{"compound": "WMo3Se5Te3", "space_group": "P1", "method": "r2SCAN+D3(BJ)", "unit cell dimension a [Å]": 3.387, "unit cell dimension b [Å]": 5.863, "lattice constant c [Å]": 13.88}
{"compound": "Chevrel-phase YMo6Se8", "system": "P on the Se site (P(Se)) (next to 3 Mo and 1 Y), site fraction 1/16", "method": "r2SCAN meta-GGA", "unit cell dimension a [Å]": 9.496, "lattice constant c [Å]": 11.80, "average bond length at the dopant site (4 nearest neighbors) [Å]": 2.508, "volume change per atom [%]": -0.594}